Calculated properties

Formula, Symmetry, Method, Absorption of a small sphere in water (400 to 700 nm) [μm²/μm³], Absorption of a small sphere in water (700 to 1350 nm) [μm²/μm³]
Ga3Zn4Pt4, No. 71, DFT (r2SCAN), 17, 6.1
Ga9Pt2Dy3, No. 71, DFT (r2SCAN), 12, 4.3
InZn3Sr2, No. 8, DFT (r2SCAN), 23, 5.1
Mg4TiZn5, P4/mmm, DFT (r2SCAN), 11, 2.7
NbTiO4, No. 65, r²SCAN+U, 3.9, 14
Ga2Pd4MgLa, No. 166, DFT (r2SCAN), 30, 3.4
Cu5Ni6Nb, No. 10, DFT (r2SCAN), 14, 3.3
SnCu3Pd4, No. 123, DFT (r2SCAN), 23, 4.7